Q: What does ωB97M-V/SMD//B3LYP-D4 give for the second transition state in the aqueous cleavage of the Si-N bond of Si(NH2)2F-NHSiH3 (a cluster model of silicon nitride) by OH⁻ with N(CH3)4⁺ (3 further explicit waters, etchant at 1 mol/L, its parts already together, associative path; at this point: H transfer)?
A: The Wiberg bond index of the Si–N bond to the leaving group is 0.45, the IAO partial charge of the central Si is 1.78 e and the leaving-nitrogen IAO charge is -1.05 e.

Q: What does ωB97M-V/SMD//B3LYP-D4 give for the fourth transition state in the aqueous cleavage of the Si-N bond of SiF3-N(SiH3)2 (a cluster model of silicon nitride) by water (helped by F⁻) (3 further explicit waters, etchant at 1 mol/L, associative path; at this point: Si-F breaks and H transfer)?
A: The Wiberg bond index of the Si–N bond to the leaving group is 0.62, the IAO partial charge of the central Si is 1.92 e and the leaving-nitrogen IAO charge is -1.34 e.

Q: What does ωB97M-V/SMD//B3LYP-D4 give for the fourth intermediate in the aqueous cleavage of the Si-N bond of SiF3-NHSiH3 (a cluster model of silicon nitride) by H2F3⁻ (3 further explicit waters, etchant at 1 mol/L, associative path; at this point: adduct)?
A: The Wiberg bond index of the Si–N bond to the leaving group is 0.41, the IAO partial charge of the central Si is 1.97 e, the leaving-nitrogen IAO charge is -0.93 e and the Wiberg index of the Si–O bond just formed is 0.51.

Task: estimate the ωB97M-V/SMD//B3LYP-D4 result for the third transition state in the aqueous cleavage of the Si-N bond of Si(OH)2-NH in the ring Si(OH)2NH(SiH2NH)2 (a cluster model of silicon nitride) by water (helped by H3PO4) (3 further explicit waters, etchant at 1 mol/L, associative path; at this point: H transfer).
Answer: Wiberg bond index of the Si–N bond to the leaving group 0.62, IAO partial charge of the central Si 1.82 e and leaving-nitrogen IAO charge -1.10 e

Task: estimate the ωB97M-V/SMD//B3LYP-D4 result for the intermediate in the aqueous cleavage of the Si-N bond of Si(CH3)(NH2)2-NHSiH3 (a cluster model of SiCN) by OH⁻ (3 further explicit waters, etchant at 1 mol/L, associative path; at this point: adduct).
Answer: Wiberg bond index of the Si–N bond to the leaving group 0.72, IAO partial charge of the central Si 1.64 e, leaving-nitrogen IAO charge -1.17 e and Wiberg index of the Si–O bond just formed 0.47

Q: What does ωB97M-V/SMD//B3LYP-D4 give for the first transition state in the aqueous cleavage of the Si-N bond of Si(CH3)(OH)2-NHSiH3 (a cluster model of SiCN) by acid hydrolysis with H3O⁺ (3 further explicit waters, etchant at 1 mol/L, associative path; at this point: Si-O forms)?
A: The Wiberg bond index of the Si–N bond to the leaving group is 0.53, the IAO partial charge of the central Si is 1.76 e, the leaving-nitrogen IAO charge is -0.95 e and the Wiberg bond order of the Si–O bond being formed is 0.18.

Q: What does ωB97M-V/SMD//B3LYP-D4 give for the third transition state in the aqueous cleavage of the Si-N bond of SiF3-NHSiH3 (a cluster model of silicon nitride) by water (helped by H2PO4⁻) (3 further explicit waters, etchant at 1 mol/L, associative path; at this point: Si-O forms)?
A: The Wiberg bond index of the Si–N bond to the leaving group is 0.47, the IAO partial charge of the central Si is 1.98 e, the leaving-nitrogen IAO charge is -0.94 e and the Wiberg bond order of the Si–O bond being formed is 0.09.

Task: estimate the ωB97M-V/SMD//B3LYP-D4 result for the third intermediate in the aqueous cleavage of the Si-N bond of Si(NH2)2F-N(SiH3)2 (a cluster model of silicon nitride) by water (helped by H3PO4) (3 further explicit waters, etchant at 1 mol/L, associative path; at this point: adduct).
Answer: Wiberg bond index of the Si–N bond to the leaving group 0.70, IAO partial charge of the central Si 1.84 e, leaving-nitrogen IAO charge -1.35 e and Wiberg index of the Si–O bond just formed 0.76